gas-phase dissociation TaF4(SMe) → TaF4 + SMe; ωB97M-V//ωB97X-D3(BJ) (remark: not checked against measurements); bond dissociation energy at 0 K: 3.21 eV
gas-phase reaction Rh(CH2CHCH2)3 → Rh(CH2CHCH2) + CH2CHCH2CH2CHCH2; optB88-vdW//PBE0-D3(BJ) (remark: not checked against measurements); reaction enthalpy at 298 K: 230.2 kJ/mol
gaseous WCl5(OH2), name: aquapentachlorotungsten; B2GP-PLYP-D3(BJ)//ωB97X-D3(BJ) (remark: not checked against measurements); vertical ionization energy: 8.15 eV; vertical electron affinity: 2.91 eV; adiabatic electron affinity: 3.21 eV; anion vertical detachment energy: 3.47 eV
O vacancy in amorphous In–Ga–Zn–O with a cation ratio In:Ga:Zn of 1:3:2, independent structural model 6 with 168 atoms; r²SCAN (remark: a learned potential made the glass; not checked against measurements); mean energy over all O sites, relative to the most stable form found (charge +2, each only locally relaxed): 1.84 eV; standard deviation of the energy over all O sites (charge +2, each only locally relaxed): 0.88 eV
P at the Cu/TaN coincidence phase boundary, (111) plane of Cu against the N-terminated (0001) plane of WC-type TaN, area per solute 0.66 nm², supercell with 4:3 surface cells, rotation angle 30°, in-plane strains in TaN of -0.6% and -0.6%; RPBE (remark: the same calculation in r2SCAN missed its lab check; an idealized interface, with no sites tried inside the TaN; the fracture surfaces are metastable); Rice-Wang change in the work of separation per solute atom (negative if embrittling) (solute on the TaN fracture surface): -0.61 eV
monoclinic indium gallium zinc oxide (InGaZnO4) in P2/m, v_In-Li_Zn, cation-ordered model, 6-fold O-coordinated In site, mean neighbour distance 2.19 Å, spin moment 2 μB at charge 0 and 1 μB at charge -1; HSE (remark: the same atoms are lower as another defect; such barriers missed their lab check, and real ones can be far lower); classical capture barrier from the configuration-coordinate curves (electron capture at charge 0): 0.12 eV
the gas-phase dissociation GeH2FCl → GeH2F + Cl; B2GP-PLYP-D3(BJ)//ωB97X-D3(BJ) (remark: not checked against measurements); bond dissociation energy at 0 K: 4.17 eV
the Sc adatom on Al-terminated L12 Al3Sc(210), ideal cut, lowest-energy termination; RPBE (remark: the same calculation in r2SCAN missed its lab check on pure metals' adatoms; uses lower magnetic states in which it wasn't relaxed; this ideal face wouldn't be stable in equilibrium); migration barrier (along [001]): 0.76 eV
the gas-phase reaction GaH2(OiPr) → GaH + iPrOH; PBE0-D3(BJ) (remark: not checked against measurements); reaction enthalpy at 298 K: 127.8 kJ/mol; reaction entropy at 298 K and 1 bar: 145 J/(mol K)
bare TiN(100) surface, MoO2Cl2 adsorbed on a full inhibitor layer of HCOOH (bound by HCOOH → CHO2* + ½ H2; 5.6 per nm²), surface cell area 1.78 nm²; r2SCAN+rVV10 (remark: not checked against measurements); molecular adsorption energy (negative if bound): -0.60 eV
Zr-doped wurtzite Al0.75Sc0.25N with Zr on 6.25% of cation sites and charge-compensating vacancies on 2.08% of cation sites, zero external stress, random alloy modelled by one Al32Sc12Zr3N48 SQS, no domain walls; r2SCAN+rVV10 (remark: not checked against measurements); piezoelectric constant e33: 2.69 C/m²; piezoelectric constant e31: -0.67 C/m²; piezoelectric constant e15: -0.22 C/m²; piezoelectric constant e31,f of a clamped film: -2.22 C/m²
a free-standing (001) film of 6 cation layers cut from polar orthorhombic (Pca21) ZrO2, polar axis c, with 4 H2O taken up on each face per 27 Å² cell, faces named by its polarization as cut; r2SCAN+rVV10 (remark: not checked against measurements; the film left that phase as it relaxed, and what it became depends on the search); mean bond length in cation layer 1 (counted from the polarization's positive face): 2.137 Å; mean bond length in cation layer 2 (counted from the polarization's positive face): 2.130 Å; mean bond length in cation layer 3 (counted from the polarization's positive face): 2.128 Å; mean bond length in cation layer 4 (counted from the polarization's positive face): 2.128 Å; mean bond length in cation layer 5 (counted from the polarization's positive face): 2.130 Å; mean bond length in cation layer 6 (counted from the polarization's positive face): 2.133 Å
Si36F8O68 model of FSG (SiOF) containing 7 atom % F, reaction Si-F + HCl → Si-Cl + HF of one molecule with one Si-F bond, one typical 1.58 Å bond, first coordination shell of the target Si: 1 × F at 1.58 Å and 3 × O at 1.60, 1.60, 1.62 Å, leaving F 1-fold coordinated by Si; r2SCAN+rVV10 (remark: barely checked against measurements; the glass is a bond-switching model; probably about 0.2 eV too low, to judge by coupled cluster on molecules); transition-state energy (relative to the free gas and the empty glass): 1.57 eV; activation barrier (from the molecule's lowest state beside the bond): 2.01 eV
a-InGaZnO (In:Ga:Zn = 5:1:6), O atom (bonded to 1 In, 1 Ga and 1 Zn; 3.23 Å from the defect) at interstitial H (charge -1; as H on metal; nearest metals Ga at 1.6 Å, Ga at 2.4 Å, Zn at 2.4 Å, Zn at 2.9 Å and In at 3.2 Å); r²SCAN (remark: not checked against measurements; a learned potential made the glass; usually not the lowest form at this charge; without the cell's charged background, about 0.2 eV higher per unit of positive charge; with the core hole its sign may differ); initial-state O 1s binding-energy shift (relative to its element's mean in the defect-free film): -0.23 eV; initial-state O 1s binding-energy shift (relative to the same atom without the defect): -0.08 eV
one Bi atom on substrate-free graphene with a complex of one C vacancy and 3 N substitutionals on its rim sites, at its landing site; r2SCAN+rVV10 (remark: this method missed its lab check); distance from the sheet's mid-plane: 1.97 Å
NbCl5 adsorbed on amorphous SiO2 with 4.1 OH per nm², coverage 0.69 per nm², intact; rev-vdW-DF2//r2SCAN+rVV10 (remark: the same calculation in r2SCAN+rVV10 missed its lab check; one small patch, and a learned potential made the glass; the surface is metastable, as it has a lower form); adsorption energy (negative if bound): -0.94 eV
tetragonal copper dialuminide (CuAl2) in I4/mcm, Si diffusion by exchange with a vacancy, on the Al sublattice, in a pair with one Al vacancy; PBEsol on r2SCAN geometries (remark: not checked against measurements; an upper bound; activation energies built on it missed their lab check); migration barrier (in all three dimensions): 0.92 eV; top of the highest hop in which the guest moves (above the lowest guest-vacancy pair): 0.80 eV
dissociation of gaseous ZnH(OH)⁺ into Zn(OH) and H⁺; ωB97M-V//ωB97X-D3(BJ) (remark: not checked against measurements); dissociation energy at 0 K: 6.34 eV
RuAl (110) surface, bare before adsorption, with 1.0 × 10¹⁴ Cl atoms/cm² adsorbed, 1.00 nm² supercell; r2SCAN+rVV10 (remark: from a provisional projection; r2SCAN+rVV10's magnetism here may be an artefact); mean ICOHP of the intact back bonds to Ru before the modification (surface Al bonded to 1 Cl of the added atoms): -1.89 eV; mean ICOHP of the intact back bonds to Ru after the modification (surface Al bonded to 1 Cl of the added atoms): -1.72 eV
SiI3OCH3 adsorbed on the Si-terminated NbSi2(10-12) surface; optB88-vdW//rev-vdW-DF2 (remark: the same calculation in rev-vdW-DF2 missed its lab check); adsorption energy (negative if bound): -0.89 eV; formation energy (against CH4(g), H2O(g), SiH4(g), HI(g) and H2(g)): -2.78 eV
Al(C2H5)(EtCp) adsorbed on Al/Ir-terminated IrAl(110); RPBE//rev-vdW-DF2 (remark: the same calculation in rev-vdW-DF2 missed its lab check); formation energy (against Al(s), CH4(g) and H2(g)): 8.12 eV
the gas-phase reaction GaH2(nPr) → GaH3 + propene; r2SCAN-D4//PBE0-D3(BJ) (remark: the same calculation in ωB97M-V missed its lab check; the saddle lies below the separated products); activation enthalpy at 298 K (one step): 102.7 kJ/mol
amorphous Ga2O3 (a-Ga2O3), Ga atom (bonded to 4 O; to 5 O without the defect; 2.43 Å from the defect) at interstitial H (charge +1; as a hydroxyl; nearest metals Ga at 2.4 Å, Ga at 2.5 Å, Ga at 2.6 Å, Ga at 2.7 Å and Ga at 3.2 Å); r²SCAN (remark: such values missed their lab check; a learned potential made the glass); quadrupole coupling C_Q of ⁷¹Ga: 12.4 MHz; field-gradient asymmetry η: 0.45
gaseous W(NH2)⁺, cation of: amidotungsten; ωB97M-V//ωB97X-D3(BJ); ground-state spin multiplicity: 5
Ir in Fm-3m, step along [011] on the (100) surface, unreconstructed, one layer high, from the vicinal (5 -1 1) surface with terraces 6.8 Å wide; RPBE on rescaled PBEsol geometries (remark: such dipoles came out smaller than the few measured ones); step dipole moment per period (positive if it lowers the work function): 0.114 D
the reaction Ta(NH2)Br2* → Ta(NH)Br2* + H* on N-terminated ε-TaN(10-11); optB88-vdW//rev-vdW-DF2 (remark: this method puts whole depositions too far uphill); reaction energy (each species adsorbed separately): -1.46 eV
the gas-phase dissociation CrOBr2 → CrOBr + Br; ωB97M-V//ωB97X-D3(BJ) (remark: not checked against measurements); bond dissociation energy at 0 K: 2.84 eV
gaseous SnFCl, name: chlorofluorotin; ωB97M-V//ωB97X-D3(BJ); change in the cation's energy on relaxing from the neutral's geometry: -0.21 eV; change in the anion's energy on relaxing from the neutral's geometry: -0.19 eV
hydroxylated monoclinic HfO2(001) with 7.6 μ-OH per nm², after adsorbing 7.6 HCl/nm², 1.05 nm² supercell; r2SCAN+rVV10 (remark: from a provisional projection); mean ICOHP of the intact back bonds to O before the modification (surface Hf bonded to 1 Cl of the added atoms): -5.05 eV; mean ICOHP of the intact back bonds to O after the modification (surface Hf bonded to 1 Cl of the added atoms): -4.53 eV
bare Mo(110), diethylzinc adsorbed on a full inhibitor layer of aniline (bound by aniline → C6H6N* + ½ H2; 2.6 per nm²), 1.54 nm² cell; rev-vdW-DF2//r2SCAN+rVV10 (remark: not checked against measurements; its electronic state is in doubt); molecular adsorption energy (negative if bound): -0.53 eV
the gas-phase dissociation GaCl(PH3) → Ga(PH3) + Cl; PBE0-D3(BJ)//ωB97X-D3(BJ) (remark: not checked against measurements); bond dissociation energy at 0 K: 4.58 eV
hexagonal gallium mononitride, P_N, charge state +1, total spin 1/2, approximate point group C1; r2SCAN on HSE06 geometries; net spin on all the Ga atoms: 0.03 electrons; net spin on all the N atoms: 0.73 electrons; net spin on all the P atoms: 0.24 electrons